Simulation summary

According to r2SCAN+U, Fe2 Mg1 O6 Pb1 (space group No. 146) has a minimum Fe–O interatomic distance of 1.95 Å, a minimum Mg–O interatomic distance of 2.07 Å and a minimum Pb–O interatomic distance of 2.12 Å.
At the DFT-r2SCAN level, ScTi2Al5 (space group I4/mmm) shows a magnetic moment of 0.0 μB/atom.
At the DFT-r2SCAN level, Ag1 Au2 Sb1 (space group No. 123) shows a smallest gold–gold separation d<sub>min</sub> of 2.80 Å and a minimum Ag–Sb interatomic distance of 2.90 Å.
According to DFT-HSE06, O6 Pb3 S1 (space group No. 63) has a theoretical min. direct gap of 3.91 eV, a theoretical electronic band gap E<sub>g</sub> with SOC included of 3.67 eV and a theoretical smallest direct gap including spin–orbit coupling (SOC) of 3.72 eV.